With rev-vdW-DF2, we obtain for HCO adsorbed on Rh(211) precovered with 9.4 CO per nm² (1.07 nm² cell) a q_ads (Bader) of -0.30 e, a work function shift upon adsorption of 0.06 eV and a wavenumber of the stiffest harmonic adsorbate mode of 2932 cm-1.
Calculations on RuF5 on Ru(0001) with 11.8 preadsorbed H atoms per nm² (1.02 nm² cell) with rev-vdW-DF2 yield a q_ads (Bader) of -1.43 e, a work function shift upon adsorption of 1.32 eV and a wavenumber of the stiffest harmonic adsorbate mode of 607 cm-1.